Calculated properties

crystal & symmetry & system & method & result \\
\hline
tetragonal Fe$_{3}$Pt$_{2}$ & I4/mmm & neutral iron vacancy & r2SCAN & total magnetic moment change ΔM upon vacancy formation -3.25 Bohr magnetons \\
monoclinic Sc$_{4}$Mg & C2/m & - & r2SCAN+rVV10 & mean atomic volume 24.3 Å^3/atom \\
tetragonal HfGeSe & P4/nmm & - & r2SCAN+rVV10 & shear modulus 81 GPa; elastic modulus 199 GPa \\
cubic W$_{31}$Ga & Fm-3m & - & r2SCAN & computed band gap 0.00 eV \\
ZrSi2O6 & C2/c & - & HSE06 & computed band gap 5.88 eV \\
Li2MoO4 & R-3 & - & r2SCAN & net magnetization 0.00 μ_B/atom \\
thortveitite-type indium pyrosilicate & - & - & HSE06 with spin-orbit coupling where it matters, over all directions & CBM effective mass 0.39 m_e \\
tetragonal Mg$_{2}$Ga$_{5}$ & I4/mmm & - & r2SCAN & shear modulus 36 GPa; elastic modulus 91 GPa \\
monoclinic Sb$_{2}$OSe$_{2}$ & C2/m & - & r2SCAN+rVV10 & formation enthalpy -0.67 eV atom⁻¹ \\
tetragonal Cu$_{2}$AlBSe$_{4}$(1 0 2) surface & I-4 & against: water & r2SCAN+rVV10 & semilocal ionization energy 5.30 eV; electron affinity at the semilocal level 3.44 eV \\
Ba3Pt2Sb3 & Cmcm & - & r2SCAN & mean atomic volume 31.8 Å^3/atom \\
trigonal LiY$_{3}$Al$_{2}$ & P-3m1 & - & r2SCAN & net magnetization 0.00 μ_B/atom \\